## HfPt2Au (P4/mmm, #123), (110)-oriented surface, 4.9 Å slab
LDA results
remark: doubtful: it includes the strain energy of another functional's geometry
surface energy per unit area: 1.61 J/m2

## Sn2TiS4Te2 (C2/m, #12)
r2SCAN+D3(BJ) results
formation enthalpy: -0.65 eV/atom

## La5YP2As4 (C2/m, #12)
HSE06 results
remark: doubtful: it includes the strain energy of another functional's geometry
formation enthalpy: -1.81 eV/atom

## Sc3Ru2Ni (P4/mmm), (110) surface, 9.0 Å film
vdW-DF-cx results
work function: 4.13 eV